## Mo2C in Pbcn, Mn on C's site
RPBE on r²SCAN geometries results
remark: not checked against measurements
Mn impurity formation energy, referenced to bulk Mn and diamond: 4.29 eV

## iridium monosilicide in Pnma, substitutional iron on the silicon site (FeSi)
DFT-r2SCAN results
remark: not checked against measurements
solution energy of Fe relative to bulk Fe and bulk Si: 2.36 eV

## vanadium aluminium carbide in P6<sub>3</sub>/mmc, beryllium interstitial (Be<sub>i</sub>)
optB86b-vdW on r²SCAN geometries results
remark: not checked against measurements
Be defect formation energy (reference: elemental bulk Be): 1.81 eV

## isolated Ni atom dissolved in compacted a-SiO<sub>2</sub>, +3 charge state, Fermi level at the middle of the gap, averaged over supercells using the most stable site in each
DFT-r2SCAN results
remark: not checked against measurements; the glass is a bond-switching model; charge or spin leaves the guest in some cells; an electronic state is unsure
formation energy in the Ni-rich limit (bulk Ni reference): 7.98 eV
solution energy with a gas-phase Ni atom as reference: 3.38 eV